{"formula": "Y(SeO₄)F", "sg": "C2/m, #12", "case": "at 300 K", "xc": "DFT (r2SCAN)", "frequency below which heat is carried in 100 nm grains (50%) [cm-1]": 69, "frequency below which heat is carried in 100 nm grains (90%) [cm-1]": 302}
{"formula": "BaBe₂Si₂O₇", "sg": "Pnma, #62", "case": "at 600 K", "xc": "DFT (r2SCAN)", "frequency below which heat is carried in 100 nm grains (50%) [cm-1]": 185, "frequency below which heat is carried in 100 nm grains (90%) [cm-1]": 564}
{"formula": "BaMnPtO6", "sg": "P312", "case": "at 600 K", "xc": "DFT (r2SCAN)", "frequency below which heat is carried in 100 nm grains (50%) [cm-1]": 68, "frequency below which heat is carried in 100 nm grains (90%) [cm-1]": 260}
{"formula": "defect chalcopyrite ZnAl₂Se₄", "case": "at 300 K", "xc": "DFT (r2SCAN)", "frequency below which heat is carried in 100 nm grains (50%) [cm-1]": 54, "frequency below which heat is carried in 100 nm grains (90%) [cm-1]": 112}